crystal; symmetry; case; functional; remark; surface energy γ [J m⁻²]
LiTl₂GaF₆ (112̄0); No. 164; 11.7 Å thick film; SevenNet-l3i5 (machine-learned potential); -; 0.1
TiSnS₄ (001); No. 14; 6.1 Å thick film; PET-OMAD-S (machine-learned potential); -; -0.1
ZrMo3C2N2; C2/m; (010) surface, 7.4 Å film; HSE06; doubtful: it includes the strain energy of another functional's geometry; 2.7
Sc₅As₄Se (010); No. 71; 5.4 Å thick film; MACE-MPA-0 (machine-learned potential); -; 0.7
monoclinic aluminium niobate (001); -; 6.2 Å thick film; PET-OMat-S (machine-learned potential); -; 0.7
BaYBi (100); No. 139; 9.8 Å thick film; LDA; doubtful: it includes the strain energy of another functional's geometry; 0.9
PdNiIn₃ (112̄0); No. 164; 8.9 Å thick film; r2SCAN; -; 1.0
K₂HSBr (010); No. 11; 14.4 Å thick film; mBEEF; doubtful: it includes the strain energy of another functional's geometry; 0.3
PtNiO2; R-3m; (11-20) surface, 4.3 Å film; HSE06; "not the ground state; doubtful: it includes the strain energy of another functional's geometry"; 1.1
CrB2; R-3m; (11-20) surface, 8.7 Å film; PBEsol; -; 3.7
WRu₃ (100); No. 139; 3.8 Å thick film; r2SCAN; -; 3.2
La₃Rh₂In₃ (010); No. 12; 9.6 Å thick film; HSEsol; doubtful: it includes the strain energy of another functional's geometry; 1.3
NaCd₄As₃ (112̄0); No. 166; 11.1 Å thick film; PBEsol; -; 0.5
LiBi (110); No. 123; 21.3 Å thick film; PBEsol; doubtful; 0.4
Na6OTe2; P-3m1; (10-10) surface, 5.9 Å film; HSE06; -; 0.4
SrMg₂Au (110); No. 63; 8.2 Å thick film; MACE-MPA-0 (machine-learned potential); -; 0.6
NbRhNi₂ (100); No. 59; 8.5 Å thick film; PBEsol; -; 2.5
scheelite-type praseodymium(III) arsenate (001); -; 11.5 Å thick film; PBEsol+SOC; -; 0.7
WMo2O6; P42/mnm; (001) surface, 16.2 Å film; r²SCAN+rVV10; -; 1.5
MgPd3P; P21/m; (010) surface, 7.8 Å film; vdW-DF-C09; doubtful: it includes the strain energy of another functional's geometry; 1.5
Ni2Si; P4/nmm; (100) surface, 5.1 Å film; PBEsol; -; 2.2
InGaAsSb; P2221; (110) surface, 4.3 Å film; PBEsol+D3(BJ); doubtful: it includes the strain energy of another functional's geometry; 0.7
Nb₇Rh₆ (101̄1); No. 166; 4.4 Å thick film; LDA; doubtful: it includes the strain energy of another functional's geometry; 3.0
Y3Se2; R-3c; (10-11) surface, 11.3 Å film; PET-OMat-S (machine-learned potential); -; 0.7